| Crystal | Space group | Theory | Result |
|---|---|---|---|
| TiTa2C | Cmmm | r²SCAN | net magnetic moment μ 0.0 Bohr magnetons per atom |
| YCo3Ni2 | P6/mmm | r²SCAN | shear modulus μ 43 GPa; Young's modulus 116 GPa |